First-principles data

## reaction Rh(acac)(cod)* → Rh(cyclo[CCH2CH2CHCHCH2CH2CH])(acac)* + H* on Rh(211) precovered with 1.1 acac per nm², 1.78 nm² cell, acac: acetylacetonate, cod: 1,5-cyclooctadiene
RPBE//rev-vdW-DF2 results
remark: the reactant is unbound in this method, so this means little
forward activation barrier from the adsorbed reactant: 0.32 eV

## surface reaction SiHCl3* → SiCl3* + H* on the (110) face of CsCl-type RuSi with mixed Ru–Si termination and 2.1 preadsorbed C(CH2)3 per nm², 0.97 nm² cell, tmm: trimethylenemethane
RPBE//rev-vdW-DF2 results
remark: it may split as it lands; a lower path may have been missed; the reactant is unbound in this method, so this means little
forward activation barrier from the adsorbed reactant: 0.48 eV